Calculated properties

r2SCAN-D4/SMD//B3LYP-D4 run on the aqueous cleavage of the Si-N bond of Si(NH2)2-NH in the ring Si(NH2)2NH(SiH2NH)3 (a cluster model of silicon nitride) by water (helped by H3PO4), 3 further explicit waters, etchant at 1 mol/L, associative path (remark: this method missed its lab check) finished: Gibbs free energy of TS7 relative to separated reactants (H transfer, 25 °C) = -31.4 kJ/mol, Gibbs free energy change ΔG from the free reactants to the 7th intermediate (adduct) at 25 °C = -31.0 kJ/mol, Gibbs energy of the eighth transition state relative to the separated reactants (Si-N breaks, 25 °C) = -14.5 kJ/mol, relative Gibbs energy of the post-reaction complex (25 °C, separated reactants as zero) = -91.9 kJ/mol